Simulation summary

Within transition-state theory on HSE06-D3(BJ)//r2SCAN+rVV10, the etch step F2(g) → F (on a further Si) + F (on a further Si and its neighbour Si), with the surface's Si-Si parted (the first reaction of F2 near the C-Si dimer bond of (*Si)2(*SiF)CF; C in place of the reacting Si atom) on (2×1)-reconstructed Si(100) surface with each dimer atom capped by a single F (simulation box with 1.18 nm² in-plane area) (remark: r2SCAN+rVV10 missed its lab check on barriers; another bond may react more easily) is found to have a log10 of the rate of crossing the barrier in s⁻¹ (from the gas at 1 Torr, per free site, 25 °C) of 2.3, a log10 of the rate of crossing the barrier in s⁻¹ (from the gas at 1 Torr, per free site, 250 °C) of 2.7 and a log10 of the rate of crossing the barrier in s⁻¹ (from the gas at 1 Torr, per free site, 600 °C) of 3.1.